Computed values

* second reaction intermediate (IM2) in the aqueous-phase In–N scission of the InN model cluster In(OH)2(H2O)-NH2 by H3PO4, 3 further explicit waters, etchant at 1 mol/L, a path on which the metal first binds the new group; at this point: with the bond whole and a new group other than water on the metal: ωB97M-V/SMD//B3LYP-D4 Wiberg index of the scissile In–N bond to the leaving group 0.36, central In atomic charge (IAO) 1.57 e, IAO partial charge of the leaving nitrogen atom -0.81 e